First-principles data

Calculations on TS2 for H3O⁺-promoted hydrolytic cleavage of the Si–O bond of Si(OSiH3)(OH)2–OH, a cluster model of SiO2, in water (3 further explicit waters, etchant at 1 mol/L, associative path; at this point: Si-O breaks and H transfer) with B3LYP-D4/C-PCM yield a Si-O distance (bond to the leaving group) of 2.081 Å and a magnitude of the imaginary frequency of 344 cm-1.

Calculations on the gas-phase reaction Si(OCH3)3(CH2CH2CH3) + SiCl(OSiH3)3 → SiCl(OCH3)2(CH2CH2CH3) + Si(OCH3)(OSiH3)3 (second reactant: a molecular model of a chloride; surface modeled: silica) with ωB97X-D3(BJ) yield a Si-O distance (reacting bond in the first reactant) of 1.64 Å, a Si-O Mayer bond order (reacting bond in the first reactant) of 1.21, a Hirshfeld charge on the Si in the first reactant of 0.51 e, a Si-Cl distance (reacting bond in the second reactant) of 2.06 Å, a Si-Cl Mayer bond order (reacting bond in the second reactant) of 1.12 and a Hirshfeld charge on the Si at the reaction site in the second reactant of 0.57 e.

With B3LYP-D4/C-PCM, we obtain for the first intermediate in the aqueous cleavage of the Si-N bond of Si(SiH3)(NH2)2-NHSiH3 (a cluster model of silicon-rich nitride) by HF with H3O⁺ (3 further explicit waters, etchant at 1 mol/L, its parts already together, associative path; at this point: adduct) a Si-O distance (new bond) of 1.868 Å.

Calculations on the third transition state in the aqueous cleavage of the Si-O bond of Si(OH)F2-OSiH3 (a cluster model of SiO2) by H3PO4 (1 further explicit water, etchant at 1 mol/L, associative path; at this point: Si-O breaks) with B3LYP-D4/C-PCM yield a Si-O distance (bond to the leaving group) of 2.223 Å and a magnitude of the imaginary frequency of 116 cm-1.

With B3LYP-D4/C-PCM, we obtain for the second transition state in the aqueous cleavage of the Si-O bond of Si(OH)2-O in the ring Si(OH)2O(SiH2O) (a cluster model of strained SiO2) by OH⁻ with N(CH3)4⁺ (3 further explicit waters, etchant at 1 mol/L, its parts already together, associative path; at this point: Si-O breaks) a Si-O distance (bond to the leaving group) of 2.127 Å and a magnitude of the imaginary frequency of 159 cm-1.

With B3LYP-D4/C-PCM, we obtain for the first transition state in the aqueous cleavage of the Si-O bond of SiF3-OTi(OH)3 (a cluster model of a silicate of Ti) by HF (3 further explicit waters, etchant at 1 mol/L, associative path; at this point: Si-F forms) a Si-O distance (bond to the leaving group) of 1.576 Å, a magnitude of the imaginary frequency of 83 cm-1, a Si-F distance (forming bond) of 2.599 Å and an angle between the forming bond and the bond to the leaving group of 80 degrees.

With B3LYP-D4/C-PCM, we obtain for transition state 2 of the SiH2(GeH3)-OH + HF2⁻ reaction in aqueous solution (Si–O scission, cluster model of SiGe) (3 further explicit waters, etchant at 1 mol/L, associative path; at this point: 2 H transfers) a Si-O distance (bond to the leaving group) of 1.890 Å and a magnitude of the imaginary frequency of 600 cm-1.

Calculations on the second transition state in the aqueous cleavage of the Si-O bond of Si(OH)2F-OH by HF with HCl (3 further explicit waters, etchant at 1 mol/L, its parts already together, associative path; at this point: H transfer) with B3LYP-D4/C-PCM yield a Si-O distance (bond to the leaving group) of 1.732 Å and a magnitude of the imaginary frequency of 401 cm-1.

Calculations on the first saddle point on the reaction path for Si–O bond rupture by H3PO4 in water-solvated Si(OH)2F-OSiH3 (cluster model for SiO2) (no further explicit waters, etchant at 1 mol/L, associative path; at this point: Si-O forms) with B3LYP-D4/C-PCM yield a Si-O distance (bond to the leaving group) of 1.622 Å, a magnitude of the imaginary frequency of 122 cm-1, a Si-O distance (forming bond) of 2.222 Å and an angle between the forming bond and the bond to the leaving group of 83 degrees.

With B3LYP-D4/C-PCM, we obtain for the third transition state for neutral hydrolysis of the Si-O bond of Si(OH)2F-OSi(OH)3, a cluster model of SiO2, in pure water (1 further explicit water, in pure water, associative path; at this point: Si-O breaks) a Si-O distance (bond to the leaving group) of 2.220 Å and a magnitude of the imaginary frequency of 130 cm-1.

With B3LYP-D4/C-PCM, we obtain for the third transition state in the aqueous cleavage of the Si-O bond of Si(OH)2F-OH by water (3 further explicit waters, in pure water, associative path; at this point: H transfer) a Si-O distance (bond to the leaving group) of 1.789 Å and a magnitude of the imaginary frequency of 270 cm-1.

With B3LYP-D4/C-PCM, we obtain for the transition state in the aqueous cleavage of the Si-O bond of Si(CH3)2-O in the ring Si(CH3)2O(SiH2O)3 (a cluster model of a low-k organosilicate) by water (3 further explicit waters, in pure water, direct path with no adduct; at this point: Si-O forms, Si-O breaks and 4 H transfers) a Si-O distance (bond to the leaving group) of 1.999 Å, a magnitude of the imaginary frequency of 456 cm-1, a Si-O distance (forming bond) of 1.807 Å and an angle between the forming bond and the bond to the leaving group of 168 degrees.